Task: estimate the transition-state theory on optB88-vdW//r2SCAN+rVV10 result for butyltrihydroxysilane adsorbed on methylated amorphous SiO2 (a model of SiOCH), with 2.8 Si-CH3 and 1.4 OH per nm² (1.45 nm² cell, gas at 10 Pa) (remark: not checked against measurements; one patch of a glass that a learned potential made; the slab may have a lower form).
Answer: log10 θ_eq of the intact molecule at 250 °C, neglecting reactions -3.4